Computed values

With transition-state theory on ωB97M-V//r²SCAN+rVV10, we obtain for the reaction O-H* + MoCp2H2 → O-MoH(C5H5)2* + H2 (MoCp2H2 = bis(cyclopentadienyl)dihydridomolybdenum) on amorphous HfO<sub>2</sub> with 6.7 OH/nm² (1.19 nm² supercell, gas pressure 10 Pa) (remark: r2SCAN+rVV10 missed its lab check on sticking probabilities; one patch of a glass that a learned potential made; with estimated vibrations) a k<sub>B</sub> T² d ln k/dT for the reaction from the adsorbed state at 250 °C of 2.34 eV, a log10(k/s⁻¹) from the adsorbed state at 250 °C of -9.0, a log10(k_−1/s⁻¹) for the reverse step at 250 °C of 2.7 and a log10 of the fraction of impinging molecules that react at 250 °C of -12.8. Calculations on the reaction [C6H5O]* + Ru(tmm)(CO)3 → [C6H5O]Ru(tmm)(CO)2* + CO (Ru(tmm)(CO)3 = tricarbonyl(trimethylenemethane)ruthenium) at a full inhibitor layer of phenol (bound by phenol + OH* → C6H5O* + H2O; 4.1 per nm²), less one molecule per cell, on amorphous SiO<sub>2</sub> with 4.1 OH/nm² (1.45 nm² supercell, gas pressure 10 Pa) with transition-state theory on HSE06-D3(BJ)//r²SCAN+rVV10 (remark: not checked against measurements; from a constrained structure, not a true saddle; one patch of a glass that a learned potential made; the slab has a lower form; with estimated vibrations) yield a k<sub>B</sub> T² d ln k/dT for the reaction from the adsorbed state at 250 °C of 2.57 eV, a log10(k/s⁻¹) from the adsorbed state at 250 °C of -12.8, a log10(k_−1/s⁻¹) for the reverse step at 250 °C of 10.9 and a log10 of the fraction of impinging molecules that react at 250 °C of -25.0.